Simulation summary

## Ta2Al3Sn (#69)
vdW-DF-cx results
remark: doubtful: it includes the strain energy of another functional's geometry
energy of mixing from TaSn2 and TaAl2 in the I4/mcm structure: -5.273 meV/atom

## Ta2AlSn3 (#42)
r2SCAN results
remark: doubtful: the cell and its end members may not have kept one structure
energy of mixing from TaSn2 and TaAl2 in the I4/mcm structure: 50.87 meV/atom